Computed values

Li$_{3}$P [Fm$\bar{3}$m], (111)-oriented surface; r2SCAN+rVV10; E$_{surf}$: 0.69 J/m^2
Ga$_{2}$ZrTiSe$_{2}$ [P4mm], (001)-oriented surface; r2SCAN+rVV10; E$_{surf}$: 0.55 J/m^2
PbSnTe$_{2}$ [R$\bar{3}$m], (10$\bar{1}$1)-oriented surface; r2SCAN+rVV10; E$_{surf}$: 0.40 J/m^2
Hf$_{2}$OsIr$_{2}$Pt$_{3}$ [C2/m], (001)-oriented surface; DFT (r2SCAN); E$_{surf}$: 2.03 J/m^2
La$_{2}$PdZn [Fm$\bar{3}$m], (331)-oriented surface; DFT (r2SCAN); E$_{surf}$: 0.86 J/m^2
Th2H(NH2)N2 [Cm], (001) surface; r2SCAN+rVV10; E$_{surf}$: 0.30 J/m^2
MgPdBi [F$\bar{4}$3m], (111)-oriented surface; r2SCAN+rVV10; E$_{surf}$: 0.93 J/m^2
La$_{3}$Mg$_{3}$Ni$_{2}$Au [P$\bar{6}$], (11$\bar{2}$0)-oriented surface, different surface termination, without spin polarization; DFT (r2SCAN); E$_{surf}$: 0.97 J/m^2
DyMnSi [Pnma], (101)-oriented surface; DFT (r2SCAN); E$_{surf}$: 1.33 J/m^2
HgInAsSe [R3m], (01-18) surface; DFT-PBE; E$_{surf}$: 0.30 J/m^2
BaBeSi [P6$_{3}$/mmc], (10$\bar{1}$2)-oriented surface; DFT-PBE; E$_{surf}$: 0.63 J/m^2
BaGeH [Cmcm], (130)-oriented surface; r2SCAN+rVV10; E$_{surf}$: 0.50 J/m^2
CaIn$_{2}$S$_{4}$ [P$\bar{3}$m1], (0001)-oriented surface; r2SCAN+rVV10; E$_{surf}$: 0.13 J/m^2
AgScTiS4 [Imma], (110) surface; r2SCAN+rVV10; E$_{surf}$: 0.69 J/m^2
ScZr$_{2}$W$_{6}$ [P$\bar{3}$m1], (0001)-oriented surface, same orientation, cut at a different position; DFT-PBE; E$_{surf}$: 2.51 J/m^2
Li2SrO2 [P-3m1], (01-11) surface; DFT (r2SCAN); E$_{surf}$: 0.52 J/m^2
La$_{2}$BiO$_{2}$ [I4/mmm], (101)-oriented surface; r2SCAN+rVV10; E$_{surf}$: 0.93 J/m^2
beta-CoO$_{2}$H, (01$\bar{1}$8)-oriented surface, spin polarisation off; r2SCAN+rVV10; E$_{surf}$: 1.44 J/m^2
DyNiSi [Pnma], (101) surface, no spin; DFT (r2SCAN); E$_{surf}$: 1.17 J/m^2
YCuTe2 [P63mc], (10-11) surface; r2SCAN+rVV10; E$_{surf}$: 0.61 J/m^2
BaMg$_{2}$Pt$_{2}$ [I4/mmm], (101)-oriented surface; DFT (r2SCAN); E$_{surf}$: 0.94 J/m^2
La7Ac2In3N3 [Cmmm], (010) surface; DFT-PBE; E$_{surf}$: 0.84 J/m^2
Ba$_{8}$Pt$_{3}$P$_{3}$ [R3], (10$\bar{1}$1)-oriented surface; DFT (r2SCAN); E$_{surf}$: 0.56 J/m^2
LaY3 [Pm-3m], (111) surface; DFT-PBE; E$_{surf}$: 0.89 J/m^2